Calculated properties

When the (110) surface of CaMgAgGa [F-43m] (12.2 Å film) is calculated with HSE06, the D(E) averaged from about 0.2 eV below to about 0.2 eV above EF is 0.408 states/eV per atom. We ran PET-OMAD-S (machine-learned potential) on MgV4GaC2 [P-6m2] and found that its polycrystalline shear modulus in the Voigt-Reuss-Hill approximation is 87.78 GPa, its Young's modulus E in the Hill approximation is 217.2 GPa, its second-order elastic constant C11 is 258.5 GPa, its second-order elastic constant C12 is 82.39 GPa, its second-order elastic constant C13 is 78.28 GPa and its second-order elastic constant C33 is 245.4 GPa. We ran HSE06 on CuMnBiSe3 [P21/m, #11] (remark: not the ground state) and found that its cell volume per atom is 22.9 Å³ per atom. We ran rMS-RPBEl on the (010) surface of CaRh2B2 [Fddd] (4.6 Å film) and found that its D(E) averaged from about 0.2 eV below to about 0.2 eV above EF is 0.422 states/eV per atom.